DFT results

Task: estimate the r2SCAN+rVV10 result for a Cl atom (bonded to Al) of intact adsorbed AlCl3 on ZrO₂(-111) (monoclinic, hydroxylated, bridging OH at 4.5 nm⁻²) (adsorption density 0.75 nm⁻²) (remark: a bond of the surface opens).
Answer: r(Cl-Al) 2.19 Å and z coordinate relative to the highest non-hydrogen atom of the slab without adsorbate 3.3 Å

Q: What does r2SCAN+rVV10 give for a Cl atom (in AlCl; bonded to Al) of the adsorbed product of the step O-H* + O-AlCl2* → (O)2AlCl* + HCl (earlier: AlCl3 monomer binds at O-H and loses Cl as HCl) on α-cristobalite SiO2(101) with 4.9 single silanols per nm² (coverage 0.61 per nm²) (remark: the product may have lower forms)?
A: The r(Cl-Al) is 2.11 Å and the z coordinate relative to the highest non-hydrogen atom of the slab without adsorbate is 2.3 Å.

Task: estimate the r2SCAN+rVV10 result for a Cl atom (bonded to Al; one of 2 alike) of intact adsorbed AlCl3 on pristine p(2×2)-reconstructed Ge(100) with buckled dimers (adsorption density 0.78 nm⁻²).
Answer: r(Cl-Al) 2.10 Å and z coordinate relative to the highest non-hydrogen atom of the slab without adsorbate 3.5 Å